DFT results

1. Ge7Pb (P3m1, #156): DFT (PBE) (remark: doubtful) N(E) within ~0.4 eV of E_F 0.119 states/eV per atom
2. S4SnTa (P2/m, #10), two-dimensional structure, 2 layers thick: DFT (PBEsol) N(E) within ~0.2 eV of E_F 0.402 states/eV per atom
3. AgAs2CuMg2 (P-4m2, #115), substitutional P impurity at the As site (PAs), 1 out of 8: DFT (PBE) energy of substitution -0.03 eV
4. rock-salt OZn: PBE+D3 calculated direct band gap 1.965 eV; vs experiment: OZn (P63mc): band gap 3.3 eV (298 K)
5. Si2TiV (Immm, #71), (100) surface, film thickness 6.8 Å: RPBE work function 3.88 eV
6. IInTe (P21/c, #14), two-dimensional structure, 1L: PET-OMat-S+D3(BJ) (machine-learned potential) cleaving energy 0.26 J/m²
7. HfTaRu2O8 (C2/m): DFT (PBEsol) net magnetization 0.10 μB/atom
8. BiFTe (P63mc, #186), substitutional Sb impurity at the Te site (SbTe), 1 out of 8: r²SCAN+D3(BJ) lattice constant a 4.196 angstrom, c 10.38 angstrom, average distance from the dopant site to its 3 nearest neighbors 2.965 angstrom, ΔV_atom/V_atom -2.258 %
9. Al2BaMg2 (Cm, #8), substitutional Ga impurity at the Al site (GaAl) (next to 3 Al and 3 Mg), 1 out of 12: PET-OMat-S (machine-learned potential) energy of substitution -0.43 eV
10. MgN2Si, (110)-oriented slab, roughly 10 angstroms thick, using the ordered phase's crystallographic axes, outermost magnesium atoms replaced by beryllium: HSE06@PBE electron affinity χ 3.04 eV
11. AgGeSc (P-62m, #189), substitutional Ga impurity at the Ge site (GaGe) (next to 3 Ag and 6 Sc), 1 out of 9: DFT (PBEsol) N(E) within ~0.4 eV of E_F 0.283 states/eV per atom
12. SnSeS (P1), sheet, 1 layer: PBE+D3(BJ) (remark: doubtful) electron effective mass 0.35 m₀